{"compound": "Mg3Te4Zn", "space_group": "P-4m2, No. 115", "method": "DFT (LDA)", "formation energy per atom [eV per atom]": -0.72}